Computed values

Crystal & Symmetry & Case & Theory & Remark & Longitudinal sound velocity v$_{l}$ (polycrystalline) [km/s] & Polycrystalline shear wave velocity [km/s] & θ$_{D}$ from the mean sound velocity [K] & observed \\
\hline
cubic RbSrMg$_{4}$ & F-43m, No. 216 & - & DFT (PBEsol) & - & 4.008 & 2.258 & 234.1 & - \\
FeAu3 & I4/mmm & - & DFT (PBEsol) & - & 3.569 & 1.381 & 185.5 & - \\
Ra2LaRuO6 & Fm-3m & - & DFT (PBEsol) & not the ground state & 5.036 & 2.620 & 347.8 & - \\
cubic Fe (elemental iron) & Fm-3m, No. 225 & pressure: 5 GPa & PET-OMAD-S (machine-learned potential) & - & 7.970 & 4.692 & 725.9 & Fe (Im-3m) at ambient pressure: transverse speed of sound = 3.2 km/s (isotropic average); Fe (bcc, Im-3m) at ambient pressure: longitudinal speed of sound = 5912 m/s, or 5.912 km/s (polycrystal); Fe (phase not stated) at ambient pressure: Debye temperature = 472 K (from elastic constants, T to 0 K) \\
V2TaWGe8 & P-1 & - & DFT (PBEsol) & - & 5.856 & 3.643 & 486.3 & - \\
orthorhombic La$_{2}$InSi$_{2}$ & Immm, No. 71 & - & DFT (PBEsol) & - & 4.608 & 2.674 & 305.2 & - \\
cubic LiHfPtGa & F-43m, No. 216 & - & PET-OMAD-S (machine-learned potential) & - & 4.201 & 2.158 & 290.1 & - \\
monoclinic MgZnCd$_{2}$Te$_{4}$ & Pm, No. 6 & - & LDA+U & - & 3.482 & 1.694 & 179.9 & - \\
Zr4N & Pm-3m & - & PET-OMAD-S (machine-learned potential) & - & 5.371 & 2.705 & 342.2 & - \\
orthorhombic GaAl$_{2}$P$_{2}$N & Imm2, No. 44 & - & DFT (PBEsol) & - & 7.406 & 4.095 & 531.3 & - \\
monoclinic KNa$_{2}$N$_{9}$ & C2/m, No. 12 & - & DFT (PBEsol) & - & 4.098 & 1.807 & 240.2 & - \\
orthorhombic Al$_{3}$As$_{2}$N & Cmc2$_{1}$, No. 36 & - & r2SCAN meta-GGA & - & 6.950 & 3.933 & 500.8 & - \\